Q: What does r2SCAN meta-GGA give for a neutral strontium self-interstitial in Sr₂In₇Ge (P4̄m2) (30-atom supercell)?
A: The density of states N(E) averaged over approximately EF ± 0.4 eV is 0.369 states/eV per atom.

Q: What does HLE17 give for Tb3Y2Ru2O12 (C2/m) (remark: doubtful)?
A: The density of states N(E) averaged over approximately EF ± 0.4 eV is 0.442 states/eV per atom.